Simulation summary

We ran B3LYP-D4/C-PCM on the third transition state in the aqueous cleavage of the Zr-O bond of Zr(OSiH3)2(OH)-OSiH3 (a cluster model of a silicate of Zr) by H3PO4 (3 further explicit waters, etchant at 1 mol/L, a path on which the metal first binds the new group; at this point: Zr-O breaks) and found that its Zr–O distance to the leaving group is 2.801 Å and its magnitude of the unstable-mode frequency is 404 cm⁻¹.
When the intermediate of the Zr(OH)$_{3}$-OZr(OH)$_{3}$ + F⁻ reaction (Zr–O cleavage, aqueous, ZrO$_{2}$ cluster model) (6 further explicit waters, etchant at 1 mol/L, a path on which the metal first binds the new group; at this point: with the bond whole and a new group other than water on the metal) is calculated with B3LYP-D4/C-PCM, the Zr–O distance to the leaving group is 2.153 Å, the length of the new Zr-F bond is 2.022 Å and the angle θ between the newly formed bond and the bond to the leaving group (LG) is 169 degrees.
We ran B3LYP-D4/C-PCM on the second TS in H$_{3}$PO$_{4}$-induced cleavage of the Zr-O bond of ZrF$_{3}$-OSi(OH)$_{3}$ in water (cluster model of an Zr silicate) (3 further explicit waters, etchant at 1 mol/L, a path on which the metal first binds the new group; at this point: H transfer) and found that its Zr–O distance to the leaving group is 2.230 Å and its magnitude of the unstable-mode frequency is 728 cm⁻¹.
We ran B3LYP-D4/C-PCM on the first intermediate in the aqueous cleavage of the Zr-O bond of ZrF3-OSi(OH)3 (a cluster model of a silicate of Zr) by F⁻ (3 further explicit waters, etchant at 1 mol/L, a path on which the metal first binds the new group; at this point: with the bond whole and a new group other than water on the metal) and found that its Zr–O distance to the leaving group is 2.028 Å.